Computed values

crystal	theory	remark	result
CrSBr(001) [Pmmn] on a Si$_{2}$N$_{2}$O(110) [Cmc2$_{1}$] substrate	r2SCAN+rVV10	-	separation work 0.278 J m⁻²; shortest film–substrate distance 2.73 Å; interface dipole potential -1.00 eV
CdS(11$\bar{2}$0) [P6$_{3}$mc] on an YN(100) [Fm$\bar{3}$m] substrate	r2SCAN+rVV10	-	separation work 0.727 J m⁻²; shortest film–substrate distance 2.42 Å; interface dipole potential 1.83 eV
Ni$_{3}$S$_{2}$(21$\bar{3}$1) [R32] on a Nd$_{2}$O$_{2}$Te(103) [I4/mmm] substrate	r2SCAN+rVV10	this method failed a lab check: work of separation	separation work 0.671 J m⁻²
P21/c Sr2B2O5(001) on Fd-3m Si(110)	r2SCAN+rVV10 with HSE06 band edges	-	band offset VBM(Sr$_{2}$B$_{2}$O$_{5}$) − VBM(Si) -4.93 eV; band offset CBM(Sr$_{2}$B$_{2}$O$_{5}$) − CBM(Si) 0.119 eV
Cc Cu2SiSe3(010) on Fm-3m CaF2(110)	r2SCAN+rVV10	-	separation work 0.774 J m⁻²; shortest film–substrate distance 1.69 Å; interface dipole potential 2.58 eV
1L-WSTe/1L-Mo$_{0.75}$W$_{0.25}$Se$_{2}$	r2SCAN+rVV10	-	E$_{b}$ 18.3 meV Å⁻²; interlayer spacing 3.73 Å; interface dipole energy -0.133 eV
I41/a SrWO4(101) on P63/mmc LiO(0001)	r2SCAN+rVV10 with HSE06 band edges	-	band offset VBM(SrWO$_{4}$) − VBM(LiO) -1.61 eV; band offset CBM(SrWO$_{4}$) − CBM(LiO) -0.0219 eV
1L-Mo$_{0.75}$W$_{0.25}$Te$_{2}$/1L-PtSSe	r2SCAN+rVV10	-	E$_{b}$ 15.8 meV Å⁻²; interlayer spacing 3.68 Å; interface dipole energy -0.0539 eV